First-principles data

| compound | symmetry | system | theory | result | measured |
|---|---|---|---|---|---|
| LiCuInAlTe$_4$ | I$\bar{4}$ | [110] axis strained uniaxially by +2% | PET-MAD-S 1.6 (machine-learned potential) | atomic volume 30 Å3/atom | - |
| WC-type niobium nitride | P$\bar{6}$m2 | (10$\bar{1}$0) in-plane biaxial strain of -2% | HSE06 | calculated energy band gap 0.0 eV | unstrained NbN (δ, cubic, Fm-3m): band gap = 0 eV (a metal, no gap) |